Calculations on a surface In atom (bonded to 4 O, and to 2 F of the adsorbate; 1.1 Å below the adsorbate-free surface's top heavy atom; one of 2 alike) beside reacted MoF6 (split into F5MoO (with O from the slab, on In) and F (on In)) on fluorinated bixbyite In2O3(111), with 3.4 bridging F per nm² (coverage 0.56 per nm²) with PBEsol ΔSCF on r2SCAN+rVV10 geometries (remark: its lab check passed, but had no case like this; its calibration, in a metal, may not carry over; other products may be lower) yield an In 3d5/2 core ionization energy (relative to the vacuum level of the surface with no adsorbate, calibrated using one experimental peak) of 450.11 eV. With PBEsol ΔSCF on r2SCAN+rVV10 geometries, we obtain for a surface In atom (bonded to 3 P, and to O of the adsorbate; 0.5 Å below the adsorbate-free surface's top heavy atom) beside intact adsorbed H2O on bare InP(110) surface (surface concentration Γ = 0.68 nm⁻²) (remark: its lab check passed, but had no case like this; its calibration, in a metal, may not carry over) an In 3d5/2 core ionization energy (relative to the vacuum level of the surface with no adsorbate, calibrated using one experimental peak) of 449.25 eV.